HSE06 gives ordered Cd0.5Hg0.5Te (11-20) (#160) (slab thickness = 6.9 Å) a calculated smallest direct gap of 1.748 eV.

vdW-DF-cx predicts that a two-dimensional crystal of MoSSe (#164) (3 layers thick) has a calculated smallest direct gap of 1.626 eV.